First-principles data

rev-vdW-DF2 on r2SCAN+rVV10 geometries predicts that the reaction Ge-Ge + HF → Ge-F + H-Ge of one molecule with one Ge-Ge bond in a-GeSe (at the bond with the lowest transition state found) (remark: barely checked against measurements; a learned potential made the glass; probably about 0.2 eV too low, to judge by coupled cluster on molecules) has an energy barrier relative to the most stable pre-reaction complex at the bond of 0.50 eV.
r2SCAN predicts that a Se<sub>O</sub> center in β-gallium oxide (on the O site with 3 Ga neighbours at a mean 1.91 Å, net spin 0 μB at charge +2 and 1 μB at charge +1) (remark: a lower electronic state was found; one charge is never the lowest (negative U); such values missed their lab check) has a relaxation energy in charge state +2, from the equilibrium geometry of charge state +1 of 1.57 eV.
RPBE at r2SCAN's lattice gives the Ti<sub>Hf</sub>–C<sub>O</sub> complex in ordered Hf<sub>0.5</sub>Zr<sub>0.5</sub>O<sub>2</sub> (Pc, No. 7) (polar orthorhombic phase, Hf and Zr in alternate (001) planes, charge -2, at a 4-fold site of O, C1 symmetry, local vibrational mode: the only one, mainly a stretch of Ti-C) (remark: its lab check passed, but had no case like this) a harmonic frequency of 859 cm-1.
HSE06 gives Y_Al near the a-Al<sub>2</sub>O<sub>3</sub>/a-InGa<sub>3</sub>Zn<sub>2</sub>O<sub>8</sub> interface (0.2 Å into the amorphous InGa3Zn2O8 from interface 1, at a site bonded to 5 O) (remark: one site in one model) a total spin magnetisation in charge state 0 of 0.00 μB, a d(Y–O), shortest bond of the Y atom, q = 0 of 2.109 Å and an intrinsic atomic orbital (IAO) partial charge of Y in charge state 0 of 1.26 e.
rev-vdW-DF2 gives adsorbed AlCl₄ → adsorbed AlCl₃ + adsorbed Cl on θ-CuAl₂(101) with Al/Cu termination (remark: this method puts whole depositions too far uphill) a surface reaction energy ΔE, each adsorbate in its own cell of -0.55 eV.
r2SCAN gives an O atom (neighbours Ga at 1.83 Å (which has 4 O), Zn at 1.85 Å (3 O), Zn at 2.01 Å (4 O); 2.59 Å from the defect) at an O vacancy (charge 0; the missing O was bonded to 2 Ga and 1 Zn; nearest metals Ga at 1.5 Å, Ga at 1.6 Å, Zn at 2.4 Å, Ga at 3.3 Å and Zn at 3.5 Å) in amorphous In-Ga-Zn-O (In:Ga:Zn = 1:3:6) (remark: such values missed their lab check; a learned potential made the glass) a C_Q(¹⁷O) of 4.52 MHz and an asymmetry parameter of the nuclear quadrupole interaction of 0.49.
HSE06 on r2SCAN+rVV10 geometries predicts that monoclinic ZrO<sub>2</sub> (P21/c) alloyed with Ca and Nb at 6.25% and 12.5% of the metal sites, respectively (stress-free, one quasi-random Zr26Nb4Ca2O64 cell) (remark: not checked against measurements) has a calculated E<sub>gap</sub> (counting any defect levels) of 4.6 eV.
PBEsol gives substitutional Co on Ti sites at the (131) twin boundary of C54-TiSi<sub>2</sub> (one solute atom per 0.73 nm², with a the shortest axis and c the longest) (remark: not checked against measurements) a Rice-Wang change in work of separation per solute atom, solute left in its as-cleaved position (negative if embrittling) of -0.36 eV.
r2SCAN ΔSCF on r2SCAN+rVV10 geometries gives a surface O atom (bonded to Si, and to Mo of the adsorbate; accepting an H bond from O; 1.0 Å below the adsorbate-free surface's top heavy atom) beside the adsorbed product of the step O-H* + (O)2MoCl3* → (O)3MoCl2* + HCl (earlier: MoCl5 binds at O-H and loses Cl as HCl, then the grafted group loses Cl as HCl to another O-H) on a-SiO<sub>2</sub> (4.1 OH/nm²) (coverage 0.69 per nm²) (remark: its lab check passed, but had no case like this; one small patch, and a learned potential made the glass; the surface is metastable, as it has a lower form; the product may have lower forms) a BE(O 1s) relative to E<sub>vac</sub> of the surface prior to adsorption (single-line experimental calibration) of 536.75 eV, an O 1s binding energy shift relative to the substrate peak of -1.46 eV, an initial-state component of the O 1s binding energy shift with respect to the substrate line of -0.54 eV and an O 1s final-state shift vs. the substrate line of -0.92 eV.
r2SCAN+rVV10 gives Ti_2 adsorbed on pristine CoSi<sub>2</sub>(111) with an outermost Si-Co-Si trilayer (lowest form found, unreacted with the surface) (remark: this method missed its lab check) a binding energy per atom relative to isolated adatoms (positive = bound) of -1.04 eV, an energy to remove one atom from the cluster as an isolated adatom of -2.08 eV, an E<sub>form</sub> per atom (vs. bulk metal) of -0.56 eV and a cohesive energy per atom of the adsorbed cluster, including its bonding to the surface, vs. free atoms (positive = bound) of 5.43 eV.
HSE06 gives Re on Sn's site in rutile SnO2 (in its lowest form at each charge) (remark: not checked against measurements) an ε(2+/+) − E<sub>v</sub> of 1.79 eV, a ∂(ε(+2/+1) − E<sub>VBM</sub>)/∂P of 4 meV/GPa and a pressure coefficient of the (+2/+1) transition level relative to the conduction band, as depth below the CBM of 51 meV/GPa.
PBEsol gives the band of the antisymmetric C-H stretch of CH3 bonded to Al (4 modes per cell) at the reacting site after the step O-H* + AlMe3 → O-AlMe2* + CH4 on amorphous InGaZnO<sub>4</sub> with a surface OH density of 6.9 nm⁻² (1.2 nm² cell) (remark: such values missed their lab check in r2SCAN+rVV10; one small patch, and a learned potential made the glass; the product may have lower forms) a harmonic freq. (intensity-weighted avg.) of 3004 cm-1.
binary-encounter-Bethe (BEB) theory on G0W0 levels//ωB97X-D3(BJ) predicts that gaseous IrMe2 (name: dimethyliridium) (remark: not checked against measurements) has a maximum total ionisation cross section by electron impact of 15.0 Å² and an electron energy at the ionization cross section maximum of 68 eV.
r2SCAN on r2SCAN+rVV10 geometries gives a Cl atom (bonded to Hf; one of 4 alike) of intact adsorbed HfCl4 on Ge(100)-(2×1) with the dangling bond of every dimer atom saturated by one H (coverage 0.78 per nm²) a ground-state QTAIM charge of Cl of -0.58 e, a Bader charge on Cl in the core-hole state, including the charge of the hole of 0.11 e, a gain in QTAIM electron population of the adsorbate due to the core hole (exaggerates the charge transfer) of 0.20 and a peak-to-peak variation of the initial-state chlorine 2p3/2 shift among like atoms of 0.16 eV.
LAK on r2SCAN geometries predicts that an O atom (bonded to 2 In and 1 Zn; 3.69 Å from the defect) at an O vacancy (charge +2; the missing O was bonded to 3 In and 1 Zn; nearest metals Zn at 2.0 Å, In at 2.2 Å, In at 2.6 Å, Zn at 2.8 Å and In at 3.2 Å) in amorphous In-Ga-Zn oxide (In:Ga:Zn = 2:1:2) (remark: such values missed their lab check; a learned potential made the glass; the sign means little, as η is near 1) has a C_Q(¹⁷O) of -3.64 MHz.
rev-vdW-DF2 gives the dissociation of adsorbed HCOOH into adsorbed COOH and H on Mo(110) at an EtCp precoverage of 2.3 nm⁻² (1.75 nm² cell) (remark: this method missed its lab check on clean surfaces' barriers; the barrier may be far too high, as the path may not begin at the reactant's lowest pose) a forward activation barrier from the adsorbed reactant of 0.40 eV and an activation barrier for the back reaction starting from separately adsorbed products of 0.75 eV.